Computed values

| crystal | space group | theory | real permittivity ε′ at 633 nm | ε_2 at 633 nm |
|---|---|---|---|---|
| Hf₂TiNbC₄ | P2/m | r2SCAN | 11 | 11 |
| PrPdIn | P6̄2m | r2SCAN | 1.9 | 18 |
| Pd₂CuZn₃Ga₃ | P6̄2m | r2SCAN | -12 | 26 |
| LaCu2Sn2 | I4/mmm | r2SCAN | 2.1 | 16 |
| Ca₂PtGe₂ | P4/mbm | r2SCAN | 5.9 | 12 |
| cubic NbN | - | r2SCAN | -24 | 6.8 |
| Pt4Ge3Si | Pm | r2SCAN | 8.0 | 18 |
| NbRuAu | Cmcm | r2SCAN | 10 | 40 |
| Zr₂Rh₂Zn | Immm | r2SCAN | 2.0 | 18 |
| Ca₂TaIr₄Ga₃ | P4̄m2 | r2SCAN | -3.9 | 22 |
| TaPd2Te3 | P21/m | r2SCAN+rVV10 | 9.6 | 12 |
| Sr3Pd20P6 | Fm-3m | r2SCAN | -2.9 | 15 |
| Pd2ZrSn | P63/mmc | r2SCAN | 12 | 13 |
| Sc₅CoIn₄ | P4/mmm | r2SCAN | 5.9 | 16 |
| SrMgN | Cmcm | r2SCAN+rVV10 | 1.7 | 0.56 |
| ScCoBi | F4̄3m | r2SCAN | 10 | 14 |
| Sc3Cu4Ge4 | Immm | r2SCAN | 9.4 | 22 |
| CaLaPd5Sb2 | P4/mmm | r2SCAN | -2.4 | 14 |
| Nb₂IrPd | P4/mmm | r2SCAN | -5.9 | 30 |
| Y6RhAl2 | P-62m | r2SCAN | 0.00 | 13 |
| Gd | Cmme | r2SCAN | -4.9 | 16 |
| La₂Ir₄AuSb₃ | P4̄m2 | r2SCAN | 5.8 | 16 |
| Ti2Ge | I4/mcm | r2SCAN | 2.2 | 23 |
| Y₅MgIn₄ | P4/mmm | r2SCAN | -3.8 | 25 |
| RhAuZn₆ | Fmmm | r2SCAN | -11 | 19 |
| RhIr3 | I4/mmm | r2SCAN | -26 | 37 |
| MgPd₃Au₂ | P6̄2m | r2SCAN | -6.1 | 17 |
| CuMg2GeSe4 | I-42m | r2SCAN+rVV10 | 6.3 | 2.1 |
| Ca₂HgSb | Amm2 | r2SCAN+rVV10 | 15 | 14 |
| Sc₂PdAg | P4/mmm | r2SCAN | -4.0 | 6.0 |
| Cu₂TiTe₃ | C2/m | r2SCAN | 9.5 | 14 |
| Ni₅Cu₂Al | I4/mmm | r2SCAN | -13 | 21 |